{"formula": "MnVC2", "sg": "P-6m2", "xc": "PBEsol", "remark": "doubtful", "mean Fermi velocity [10⁵ m/s]": 2.388}
{"formula": "PtBi2", "sg": "I4/mmm", "case": "neutral Bi vacancy, 27-atom cell", "xc": "PBEsol", "mean outward shift of the defect site's first shell of neighbours [Å]": 0.196, "largest shift of a host atom [Å]": 0.457}
{"formula": "ordered In₀.₅Ga₀.₅P₀.₅Sb₀.₅", "sg": "R3m", "xc": "PBEsol", "volume [Å³ per atom]": 27.1}
{"formula": "Al₃Ru₂", "sg": "I4/mmm", "xc": "PBEsol", "density of states within about 0.4 eV of the Fermi level [states/eV per atom]": 0.328}
{"formula": "marcasite FeTe₂", "sg": "Pnnm", "xc": "PBEsol", "remark": "doubtful: the gap is so narrow that the bands may be crossed or inverted", "calculated smallest direct gap [eV]": 0.625}
{"formula": "ordered Si₀.₅Ge₀.₅", "sg": "Cm", "case": "phosphorus dopant on a silicon site (site 3 of 5), 1 in 15", "xc": "AM05", "calculated widest gap near the Fermi level [eV]": 0.455, "calculated gap between filled and empty levels [eV]": 0.000, "measured": "Si0.5Ge0.5 (alloy, amorphous): optical gap = 1.45 eV (film, hydrogenated a-Si,Ge:H, about 50 at.% Ge, glow discharge, Tauc plot)"}
{"formula": "PbSnO₂", "sg": "P4/nmm", "case": "two-dimensional crystal, 1 layer", "xc": "rev-vdW-DF2", "remark": "doubtful", "electron affinity [eV]": 2.11}
{"formula": "rock-salt TiN", "sg": "Fm3̄m", "case": "neutral vacant titanium site, 32-atom cell", "xc": "r²SCAN", "mean outward shift of the defect site's first shell of neighbours [Å]": 0.048, "largest shift of a host atom [Å]": 0.067}
{"formula": "LiAsSe₂(110)", "sg": "C2/m", "case": "5.4 Å film", "xc": "optB86b-vdW", "electron affinity [eV]": 4.82}
{"formula": "orthorhombic MgSiN2", "sg": "Pna21", "case": "(010) surface, 13.0 Å film", "xc": "PBE", "calculated band gap [eV]": 2.95, "measured": "bulk MgSiN2 (Pna21): band gap = 5.6 eV (X-ray emission and absorption)"}
{"formula": "WCuSrBaO₆", "sg": "I4̄", "xc": "SevenNet-0 (machine-learned potential)", "elastic Debye temperature [K]": 344.1}
{"formula": "B2 ZnTi", "sg": "Pm3̄m", "case": "neutral vacant titanium site, 32-atom cell", "xc": "PBE", "calculated gap between filled and empty levels [eV]": 0.000}
{"formula": "ordered ZnS₀.₅Se₀.₅", "sg": "R3m", "xc": "PBE+D3(BJ)", "remark": "doubtful: it includes the strain energy of another functional's geometry", "energy of formation [eV per atom]": -0.75}
{"formula": "MoTa", "sg": "Cmmm", "xc": "RPBE", "density of states at the Fermi level [states/eV per atom]": 0.721}
{"formula": "ZrSe₃", "sg": "P2₁/m", "case": "neutral vacant selenium site (site 2 of 3), 32-atom cell", "xc": "LDA", "density of states within about 0.4 eV of the Fermi level [states/eV per atom]": 0.118}
{"formula": "AlInO₃(100)", "sg": "C2/m", "case": "12.6 Å film", "xc": "PBE+D3(BJ)", "remark": "doubtful: it includes the strain energy of another functional's geometry", "surface energy [J/m²]": 0.67}
{"formula": "AgMo", "sg": "P2₁/m", "case": "tungsten dopant on a molybdenum site, 1 in 16", "xc": "r²SCAN", "remark": "doubtful: it includes the strain energy of another functional's geometry", "substitution energy [eV]": 0.28}
{"formula": "TaSrNO₂", "sg": "Pmc2₁", "xc": "PBEsol", "volume [Å³ per atom]": 13.1}
{"formula": "IrRuO₄(010)", "sg": "Cmmm", "case": "9.5 Å film", "xc": "r²SCAN", "density of states within about 0.2 eV of the Fermi level [states/eV per atom]": 0.541}
{"formula": "GaInO₃(101̄1)", "sg": "R3̄", "case": "8.6 Å film", "xc": "PBE+D3(BJ)", "electron affinity [eV]": 5.21}
{"formula": "MnFePdNi", "sg": "Pmm2", "case": "(110) surface, 6.4 Å film", "xc": "PET-OMat-S (machine-learned potential)", "surface energy [J/m²]": 1.65}
{"formula": "2H-TaS₂", "sg": "P6₃/mmc", "case": "two-dimensional crystal, 2 layers", "xc": "PBE", "density of states within about 0.2 eV of the Fermi level [states/eV per atom]": 0.743}
{"formula": "ε-GaTe", "sg": "P-6m2", "case": "sheet, 1 layer", "xc": "rev-vdW-DF2", "electron affinity [eV]": 4.07}
{"formula": "ordered Zr₀.₂₅Ti₀.₇₅N", "sg": "Pm3̄m", "case": "neutral vacant zirconium site, 32-atom cell, from the pure elements", "xc": "PBEsol", "defect formation energy [eV]": 4.02}
{"formula": "W2MoSi6", "sg": "Fmmm", "case": "(110) surface, 3.9 Å film", "xc": "MACE-MPA-0 (machine-learned potential)", "surface energy [J/m²]": 2.18}
{"formula": "SiGeC2", "sg": "P-4m2", "case": "(100) surface, 4.7 Å film, hydrogen-capped", "xc": "SCAN", "electron affinity [eV]": 2.01}
{"formula": "Al₂NiRh(110)", "sg": "P4/mmm", "case": "4.1 Å film", "xc": "PBEsol", "mean distance to the nearest neighbour [Å]": 2.471, "distance between the film's outermost nuclei [Å]": 2.193, "shortest distance between two atoms [Å]": 2.449}
{"formula": "Bi₂ScSbTe₆", "sg": "Cm", "case": "neutral interstitial bismuth, 30-atom cell, from the pure elements", "xc": "PBE+D3(BJ)", "remark": "doubtful", "defect formation energy [eV]": 1.91}
{"formula": "ordered Sn₀.₅Ge₀.₃Si₀.₂", "sg": "Cm", "case": "aluminum dopant on a tin site (next to 4 Sn), 1 in 15", "xc": "r²SCAN", "density of states within about 0.4 eV of the Fermi level [states/eV per atom]": 0.101}
{"formula": "ordered BiSbSe₀.₅S₀.₅Te₂", "sg": "Cm", "case": "two-dimensional crystal, 3 layers", "xc": "MACE-MPA-0+D3(BJ) (machine-learned potential)", "cleavage energy [J/m²]": 0.45}
{"formula": "ordered SnSi₁.₅Ge₁.₅C", "sg": "R3m", "xc": "optB86b-vdW", "calculated band gap [eV]": 0.00}
{"formula": "SrPb2Ti3O9", "sg": "P4mm", "xc": "PBE", "bulk modulus [GPa]": 60}